First-principles data

When the (201) surface of Ba2AuI3 (P21/m) is calculated with r2SCAN+rVV10, the surface energy γ is 0.36 J m-2.
We ran r²SCAN on the (310) facet of cubic NiCoRh4O8 (F-43m) and found that its surface energy γ is 1.74 J m-2.
We ran r²SCAN on the (310) surface of NaCu3Mn4O12 (Im-3) and found that its surface energy γ is 1.38 J m-2.
When the (012) surface of orthorhombic Mn2B (Fddd) is calculated with r²SCAN, the surface energy γ is 2.63 J m-2.
We ran r2SCAN+rVV10 on the (10-1) facet of triclinic Cu2ZnGeTe2S2 (P1) and found that its surface energy γ is 0.59 J m-2.
When the (11-20) surface of 4H-AlN (P63mc) is calculated with r²SCAN, the surface energy γ is 2.51 J m-2.
When the (210) facet of orthorhombic Al2SiSe (Pna2_1) is calculated with r²SCAN (remark: may be polar), the surface energy γ is 0.73 J m-2.
We ran r²SCAN on the (221) surface of B2 AuZn (Pm-3m) and found that its surface energy γ is 0.94 J m-2.
We ran r²SCAN on the (110) facet of monoclinic Mg2As2O7 (P2_1/c) and found that its surface energy γ is 0.61 J m-2.
We ran r²SCAN on the (111) facet of half-Heusler LiGaSn and found that its surface energy γ is 0.60 J m-2.
When the (100) facet of cubic Pt (Fm-3m) is calculated with r²SCAN, the surface energy γ is 2.09 J m-2. As measured, Pt (Fm-3m) has a mean surface energy of 2.28 J/m² (polycrystal).
When the (112) facet of tetragonal TaNiRh (I4mm) (NM calculation) is calculated with r²SCAN, the surface energy γ is 2.46 J m-2.
When the (001) facet of monoclinic Zr19C16As4 (C2/m) is calculated with r²SCAN, the surface energy γ is 1.88 J m-2.
When the (211) facet of cubic TaRu4Al3 (Im-3m) is calculated with r²SCAN, the surface energy γ is 2.87 J m-2.
We ran r²SCAN on the (001) facet of triclinic Sr16Bi7PdSc7HfO48 (P-1) (remark: may be polar) and found that its surface energy γ is 1.19 J m-2.
We ran r²SCAN on the (105) facet of tetragonal NaNi2Ge2 (I4/mmm) (NM calculation) and found that its surface energy γ is 0.85 J m-2.